DFT results

r2SCAN+rVV10//rev-vdW-DF2 predicts that the reaction COOH* → CO2* + H* on Hf/N-terminated HfN(100) (remark: the same calculation in rev-vdW-DF2 missed its lab check) has a transition-state energy relative to the adsorbed reactant of 1.02 eV.
DD-PBE0 on HSE06 geometries predicts that Ca on Zr's site next to interstitial H in monoclinic ZrO2 (P21/c) (charge 0, spin 1/2, about C1 symmetry, nucleus: Ca with 1 H at 2.21 Å and 7 O at 2.22 to 2.50 Å, part of the defect, 2.5 Å from the atom with the most spin) (remark: this charge is never the stable one; the isotropic part lacks core polarization) has a ⁴³Ca Fermi contact coupling of -0.11 MHz and an anisotropic ⁴³Ca hyperfine constant b (A∥ = a + 2b) of -1.13 MHz.
harmonic transition-state theory on rev-vdW-DF2 predicts that the reaction RuCp2* → Ru(cyclo[CCHCHCHCH])(Cp)* + H* on Al-terminated RuAl(100) precovered with 22.3 Ru per nm² (1.61 nm² cell) (remark: this method missed its lab check on clean surfaces' barriers; an adsorbate's ring lies on the surface, and has nearly left its metal; it may split as it lands; the program warned about an electronic state; the search may have missed a lower arrangement of the layer; may be too fast, as any rise to the separated fragments isn't counted) has a log10 of the rate constant of the forward reaction in s⁻¹ at 200 °C of 3.6, a log10 of the rate constant of the forward reaction in s⁻¹ at 300 °C of 5.3 and a log10 of the rate constant of the forward reaction in s⁻¹ at 400 °C of 6.5.
RPBE gives diffusion of oxygen along the Σ3 (112)[1-10] symmetrical tilt grain boundary in body-centered cubic tantalum (remark: the same calculation in r2SCAN missed its lab check) a relative stability of substitutional O (energy above the lowest-energy O state there) of 1.99 eV and an energy penalty for interstitial occupancy by O relative to its most stable state there of 0.00 eV.
r2SCAN+rVV10 predicts that the reaction Sc-O + HF → Sc-F + H-O of one molecule with one Sc-O bond in amorphous Sc2O3 (at one 2.11 Å bond picked for a low product, with the attacked Sc bonded to 6 O, and the leaving O to 4 Sc at angles of 101°, 104° and 113° to the bond, in the product) (remark: a learned potential made the glass; other bonds change too; the molecule falls apart with no barrier; the attacked bond doesn't fully break) has a Sc···O separation of the attacked centre and the leaving atom of 2.23 Å, a Sc···F separation of the attacked centre and the guest molecule's F of 2.08 Å, a r(F_mol···H_transferred) of 3.53 Å and an interatomic distance between the departing O and the migrating H of 1.04 Å.
HSE06 on r2SCAN+rVV10 geometries gives P21/c Hf0.5Zr0.5O2 co-doped with 12.5% Y on the cation sublattice and 6.25% F on the anion sublattice (fully relaxed, single Hf14Zr14Y4O60F4 SQS) (remark: not checked against measurements) an E − E_Pca2_1 of -58.2 meV per formula unit.
r2SCAN predicts that chromium at the Σ5 (310)[001] symmetric tilt grain boundary in fcc iridium (solute at its minimum-energy site, area per solute 0.94 nm²) has a minimum Cr-Ir distance from the solute of 2.59 Å, an atoms-in-molecules (AIM) charge of the Cr solute atom of 1.15 e, a Hirshfeld magnetic moment of the Cr solute of 2.06 Bohr magnetons and a V_Vor(Cr solute) of 13.8 Å3.
HSE06 on r2SCAN geometries predicts that an O atom (bonded to 2 In and 2 Zn; to 2 In and 1 Zn without the defect; 3.46 Å from the defect) at an O vacancy (charge +2; the missing O was bonded to 1 In, 1 Ga and 1 Zn; nearest metals Ga at 1.9 Å, Zn at 2.0 Å, In at 2.6 Å, Ga at 3.3 Å and Ga at 3.3 Å) in a-In–Ga–Zn–O with cation ratio In:Ga:Zn = 2:1:2 (remark: such values missed their lab check; a learned potential made the glass; includes a lasting rearrangement of the glass) has a C_Q(¹⁷O) of -2.07 MHz.